{"formula": "Sn2As3P", "sg": "Cm", "case": "temperature: 900, bands: hse06, carriers: holes, doping: 19", "xc": "AMSET without the carriers' screening of phonons (r²SCAN's bands fitted to HSE06's, with spin-orbit coupling)", "p-type carrier mobility at 900 K computed with AMSET [cm² V⁻¹ s⁻¹]": 64, "AMSET hole mobility along the second-best axis at 900 K [cm² V⁻¹ s⁻¹]": 61, "relative contribution of polar optical phonons to hole scattering in the pure crystal at 900 K [%]": 78, "inverse hole lifetime due to polar phonons in the impurity-free crystal at 900 K [per ps]": 33.9, "hole mobility at p = 10¹⁹ cm⁻³ and 900 K (AMSET) [cm² V⁻¹ s⁻¹]": 49, "p-type conductivity at p = 10¹⁹ cm⁻³ and 900 K (AMSET) [S/cm]": 78}
{"formula": "CsYTe2", "sg": "R-3m", "case": "temperature: 900, bands: hse06, carriers: holes, doping: 19", "xc": "AMSET without the carriers' screening of phonons (r²SCAN's bands fitted to HSE06's, with spin-orbit coupling)", "p-type carrier mobility at 900 K computed with AMSET [cm² V⁻¹ s⁻¹]": 6, "AMSET hole mobility along the second-best axis at 900 K [cm² V⁻¹ s⁻¹]": 8, "relative contribution of polar optical phonons to hole scattering in the pure crystal at 900 K [%]": 96, "inverse hole lifetime due to polar phonons in the impurity-free crystal at 900 K [per ps]": 465.8, "hole mobility at p = 10¹⁹ cm⁻³ and 900 K (AMSET) [cm² V⁻¹ s⁻¹]": 5, "p-type conductivity at p = 10¹⁹ cm⁻³ and 900 K (AMSET) [S/cm]": 9}
{"formula": "cubic perovskite barium stannate", "xc": "AMSET without the carriers' screening of phonons (r²SCAN's bands fitted to HSE06's, with spin-orbit coupling)", "p-type carrier mobility at 900 K computed with AMSET [cm² V⁻¹ s⁻¹]": 1, "maximum p-type power factor at 900 K from AMSET [μW/(cm K²)]": 6.1, "S (AMSET, p = 10¹⁹ cm⁻³, T = 900 K) [μV/K]": 646, "dimensionless figure of merit at 900 K, optimized over hole concentration, for an assumed phonon thermal conductivity": 0.48, "AMSET hole mobility along the second-best axis at 900 K [cm² V⁻¹ s⁻¹]": 1, "inverse hole lifetime due to polar phonons in the impurity-free crystal at 900 K [per ps]": 1187.6}
{"formula": "Ag2InGaTe2Se2", "sg": "C2", "case": "temperature: 900, bands: hse06, carriers: holes, doping: 19", "xc": "AMSET without the carriers' screening of phonons (r²SCAN's bands fitted to HSE06's, with spin-orbit coupling)", "p-type carrier mobility at 900 K computed with AMSET [cm² V⁻¹ s⁻¹]": 12, "AMSET hole mobility along the second-best axis at 900 K [cm² V⁻¹ s⁻¹]": 12, "relative contribution of polar optical phonons to hole scattering in the pure crystal at 900 K [%]": 90, "inverse hole lifetime due to polar phonons in the impurity-free crystal at 900 K [per ps]": 148.8, "hole mobility at p = 10¹⁹ cm⁻³ and 900 K (AMSET) [cm² V⁻¹ s⁻¹]": 11, "p-type conductivity at p = 10¹⁹ cm⁻³ and 900 K (AMSET) [S/cm]": 17}
{"formula": "TiPtSi", "sg": "F-43m", "case": "temperature: 900, bands: hse06, carriers: holes, doping: 19", "xc": "AMSET without the carriers' screening of phonons (r²SCAN's bands fitted to HSE06's, with spin-orbit coupling)", "p-type carrier mobility at 900 K computed with AMSET [cm² V⁻¹ s⁻¹]": 12, "AMSET hole mobility along the second-best axis at 900 K [cm² V⁻¹ s⁻¹]": 12, "relative contribution of polar optical phonons to hole scattering in the pure crystal at 900 K [%]": 88, "inverse hole lifetime due to polar phonons in the impurity-free crystal at 900 K [per ps]": 82.7, "hole mobility at p = 10¹⁹ cm⁻³ and 900 K (AMSET) [cm² V⁻¹ s⁻¹]": 11, "p-type conductivity at p = 10¹⁹ cm⁻³ and 900 K (AMSET) [S/cm]": 17}
{"formula": "La3Au3Bi2Sb2", "sg": "I213", "case": "temperature: 900, bands: hse06, carriers: holes, doping: 19", "xc": "AMSET without the carriers' screening of phonons (r²SCAN's bands fitted to HSE06's, with spin-orbit coupling)", "p-type carrier mobility at 900 K computed with AMSET [cm² V⁻¹ s⁻¹]": 28, "AMSET hole mobility along the second-best axis at 900 K [cm² V⁻¹ s⁻¹]": 28, "relative contribution of polar optical phonons to hole scattering in the pure crystal at 900 K [%]": 96, "inverse hole lifetime due to polar phonons in the impurity-free crystal at 900 K [per ps]": 44.7, "hole mobility at p = 10¹⁹ cm⁻³ and 900 K (AMSET) [cm² V⁻¹ s⁻¹]": 25, "p-type conductivity at p = 10¹⁹ cm⁻³ and 900 K (AMSET) [S/cm]": 72}
{"formula": "half-Heusler TiCoSb", "sg": "F-43m", "xc": "AMSET without the carriers' screening of phonons (r²SCAN's bands fitted to HSE06's, with spin-orbit coupling)", "p-type carrier mobility at 900 K computed with AMSET [cm² V⁻¹ s⁻¹]": 10, "maximum p-type power factor at 900 K from AMSET [μW/(cm K²)]": 64.3, "S (AMSET, p = 10¹⁹ cm⁻³, T = 900 K) [μV/K]": 605, "dimensionless figure of merit at 900 K, optimized over hole concentration, for an assumed phonon thermal conductivity": 2.13, "AMSET hole mobility along the second-best axis at 900 K [cm² V⁻¹ s⁻¹]": 10, "inverse hole lifetime due to polar phonons in the impurity-free crystal at 900 K [per ps]": 121.8}
{"formula": "La3AlPo6", "sg": "Cmc21", "case": "temperature: 900, carriers: holes, doping: 19", "xc": "AMSET, without screening, in r²SCAN with spin-orbit coupling", "p-type carrier mobility at 900 K computed with AMSET [cm² V⁻¹ s⁻¹]": 7, "S (AMSET, p = 10¹⁹ cm⁻³, T = 900 K) [μV/K]": 426, "maximum p-type power factor at 900 K from AMSET [μW/(cm K²)]": 5.3}
{"formula": "Na3HTe", "sg": "P63/mmc", "xc": "AMSET without the carriers' screening of phonons (r²SCAN's bands fitted to HSE06's, with spin-orbit coupling)", "p-type carrier mobility at 900 K computed with AMSET [cm² V⁻¹ s⁻¹]": 0.0, "maximum p-type power factor at 900 K from AMSET [μW/(cm K²)]": 4.2, "S (AMSET, p = 10¹⁹ cm⁻³, T = 900 K) [μV/K]": 666, "dimensionless figure of merit at 900 K, optimized over hole concentration, for an assumed phonon thermal conductivity": 0.35, "AMSET hole mobility along the second-best axis at 900 K [cm² V⁻¹ s⁻¹]": 0.0, "inverse hole lifetime due to polar phonons in the impurity-free crystal at 900 K [per ps]": 1231.9}
{"formula": "ThIrSb", "sg": "F-43m", "case": "temperature: 900, carriers: holes, doping: 19", "xc": "AMSET, without screening, in r²SCAN with spin-orbit coupling", "p-type carrier mobility at 900 K computed with AMSET [cm² V⁻¹ s⁻¹]": 19, "S (AMSET, p = 10¹⁹ cm⁻³, T = 900 K) [μV/K]": 185, "maximum p-type power factor at 900 K from AMSET [μW/(cm K²)]": 96.0}
{"formula": "KGaAs4", "sg": "Pnma", "case": "temperature: 900, bands: hse06, carriers: holes, doping: 19", "xc": "AMSET without the carriers' screening of phonons (r²SCAN's bands fitted to HSE06's, with spin-orbit coupling)", "p-type carrier mobility at 900 K computed with AMSET [cm² V⁻¹ s⁻¹]": 8, "AMSET hole mobility along the second-best axis at 900 K [cm² V⁻¹ s⁻¹]": 8, "relative contribution of polar optical phonons to hole scattering in the pure crystal at 900 K [%]": 90, "inverse hole lifetime due to polar phonons in the impurity-free crystal at 900 K [per ps]": 179.4, "hole mobility at p = 10¹⁹ cm⁻³ and 900 K (AMSET) [cm² V⁻¹ s⁻¹]": 7, "p-type conductivity at p = 10¹⁹ cm⁻³ and 900 K (AMSET) [S/cm]": 11}
{"formula": "K3HTe", "sg": "Pm-3m", "case": "temperature: 900, bands: hse06, carriers: holes, doping: 19", "xc": "AMSET without the carriers' screening of phonons (r²SCAN's bands fitted to HSE06's, with spin-orbit coupling)", "p-type carrier mobility at 900 K computed with AMSET [cm² V⁻¹ s⁻¹]": 0.0, "AMSET hole mobility along the second-best axis at 900 K [cm² V⁻¹ s⁻¹]": 0.0, "relative contribution of polar optical phonons to hole scattering in the pure crystal at 900 K [%]": 95, "inverse hole lifetime due to polar phonons in the impurity-free crystal at 900 K [per ps]": 1651.0, "hole mobility at p = 10¹⁹ cm⁻³ and 900 K (AMSET) [cm² V⁻¹ s⁻¹]": 0.0, "p-type conductivity at p = 10¹⁹ cm⁻³ and 900 K (AMSET) [S/cm]": 1}